## N diffusion along the Cu(111)/β-Si3N4(0001) coincidence interface, 9:1 lattice match, 0° rotation, strains of -0.3% and -0.3% in Si3N4
RPBE results
remark: the same calculation in r2SCAN missed its lab check; an idealized interface
substitutional nitrogen energy relative to the most stable nitrogen state there: 0.48 eV
energy of the N interstitial relative to the lowest-energy N configuration there: 0.00 eV

## N diffusion in fcc Au (bulk)
RPBE results
remark: the same calculation in r2SCAN missed its lab check
substitutional nitrogen energy relative to the most stable nitrogen state there: 0.25 eV
energy of the N interstitial relative to the lowest-energy N configuration there: 0.00 eV